[r²SCAN] F at the Σ11 (113)[1-10] symmetric tilt grain boundary in fcc Cu, substituting for Cu, 3.14 solute atoms per nm²: nearest-neighbor F-Cu distance (shortest) = 2.11 Å, net Bader charge of the F solute atom = -0.76 e, expansion normal to the boundary relative to the clean boundary = -0.03 Å